Computed values

Ba3 O7 Si2 (space group P2₁/c, No. 14)
functional: r2SCAN
frequency of the most intense Raman mode above 50 cm⁻¹: 870 cm^-1
dS/dΩ of the strongest Raman line with ω > 50 cm⁻¹: 27.5 10⁻⁹ per cm and steradian
total Raman scattering efficiency above 50 cm⁻¹ (excluding LO modes): 159.6 10⁻⁹ per cm and steradian
area of the most intense Raman band as a percentage of the total spectral area: 17 %
highest zone-centre vibrational wavenumber excluding the longitudinal-optical (LO) shift: 1000 cm^-1

F4 Li2 Zn1 (space group Fd3̄m, No. 227)
functional: r2SCAN
frequency of the most intense Raman mode above 50 cm⁻¹: 527 cm^-1
dS/dΩ of the strongest Raman line with ω > 50 cm⁻¹: 18.1 10⁻⁹ per cm and steradian
total Raman scattering efficiency above 50 cm⁻¹ (excluding LO modes): 26.3 10⁻⁹ per cm and steradian
area of the most intense Raman band as a percentage of the total spectral area: 69 %
highest zone-centre vibrational wavenumber excluding the longitudinal-optical (LO) shift: 536 cm^-1

MgTi2O2(AsO4)2 (space group P21/c)
functional: r²SCAN+rVV10
frequency of the most intense Raman mode above 50 cm⁻¹: 682 cm^-1
dS/dΩ of the strongest Raman line with ω > 50 cm⁻¹: 1028.0 10⁻⁹ per cm and steradian
total Raman scattering efficiency above 50 cm⁻¹ (excluding LO modes): 2437.4 10⁻⁹ per cm and steradian
area of the most intense Raman band as a percentage of the total spectral area: 42 %
highest zone-centre vibrational wavenumber excluding the longitudinal-optical (LO) shift: 988 cm^-1